orthorhombic HoGa [Cmcm]; r2SCAN; net magnetic moment excluding 4f moments 0.23 μB per formula unit; μ₀M (excl. 4f moments) 0.058 T; spin polarization P at E$_{F}$ (%, excl. 4f moments) 37